Simulation summary

| compound | case | theory | remark | total stretching-mode intensity IIR after the reaction step (surface-normal field) [km/mol] |
|---|---|---|---|---|
| α-cristobalite SiO₂(101) with a single-silanol density of 4.9 nm⁻² | those unreacted O-H bonds that were held in place (4 per cell) around the step O-H* + Mo(NMe2)4 → O-Mo(NMe2)3* + HNMe2, computational cell 1.6 nm² in area | finite-field PBEsol | not checked against measurements; the product may have lower forms; each bond is taken as a local mode | 15 |